Simulation summary

* SiGe₂N₄ (space group P2₁/m), biaxial ε∥ = +1%, (001) plane: r2SCAN longest center-to-vertex distance in the N coordination polyhedron 1.860 Å, strain along the (001) plane normal -0.757 %
* WMo3N2 (space group Imm2), +1.6% biaxial strain in the (100) plane: PBE longest center-to-vertex distance in the N coordination polyhedron 2.163 Å, strain along the (100) plane normal -0.799 %
* Ta₂WCN₂ (space group Amm2), biaxial ε∥ = +2.4%, (100) plane: PBEsol longest center-to-vertex distance in the N coordination polyhedron 2.243 Å, strain along the (100) plane normal -0.814 %
* HfZrVN₃ (space group Imm2), biaxial ε∥ = +1%, (001) plane: PBEsol longest center-to-vertex distance in the N coordination polyhedron 2.271 Å, strain along the (001) plane normal -0.728 %